First-principles data

1. ZrAg3 [Pmmn]: DFT-r2SCAN D(E_F) 0.65 per eV per atom
2. Ag4Al7 [Cm]: DFT-r2SCAN D(E_F) 0.30 per eV per atom
3. CaPt2Au4 [I4/mmm]: DFT-r2SCAN D(E_F) 0.38 per eV per atom
4. Y5AsTe5 [C2/m]: r²SCAN+rVV10 D(E_F) 0.33 per eV per atom